Simulation summary

| Formula | Space group | Case | Functional | Result |
|---|---|---|---|---|
| Al2C2Ca | P-3m1, #164 | - | r²SCAN | volume per atom 13.0 Å³ per atom |
| AgOTeY | P4/nmm, #129 | - | r²SCAN | D_calc 6.92 g/cm3; energy relative to competing phases 36 meV per atom; E_coh per atom 5.06 eV per atom |
| MoTc2V | Fm-3m, #225 | - | r²SCAN | max. atomic moment 0.49 Bohr magnetons; saturation magnetisation μ_0M_s 0.08 T; absolute value of the spin polarization at EF 42 %; E(lowest non-FM order) − E(FM) 5 meV per magnetic atom |
| BaGaSc | P-62m, #189 | (10-11) face | PBEsol | surface energy per unit area 0.64 J/m^2 |
| C6Nb3Ta4 | R3, #146 | - | r²SCAN | D_calc 11.47 g/cm3; energy relative to competing phases 3 meV per atom; E_coh per atom 8.15 eV per atom; DOS(EF) 0.37 per eV per atom |
| CsSc2SnTe2 | P-3m1 | - | r²SCAN | formation energy from the elements -1.10 eV per atom |
| O5TiTl2 | Pbam, #55 | - | HSE06 | computed minimum direct band gap 1.90 eV; computed band gap including spin-orbit coupling 1.83 eV; D_calc 8.76 g/cm3; energy relative to competing phases 4 meV per atom |
| Cl2La2N2OSi | I-4, #82 | - | r²SCAN+U ΔSCF, scaled to measurement | estimated lowest 4f→5d absorption energy of Ce³⁺ 3.16 eV |
| NNaZn | I4/mmm, #139 | - | r²SCAN+rVV10 | D_calc 3.38 g/cm3; energy relative to competing phases 22 meV per atom; E_coh per atom 2.67 eV per atom |
| Ir6BeZnGa4 | P4mm | (103) surface | r²SCAN | surface energy per unit area 2.03 J/m^2 |
| CdH6IrNa | F-43m, #216 | - | r²SCAN | D_calc 5.78 g/cm3; E_coh per atom 2.69 eV per atom |
| Cs3O5V | P212121, #19 | - | HSE06 | computed minimum direct band gap 4.87 eV; computed band gap including spin-orbit coupling 4.84 eV |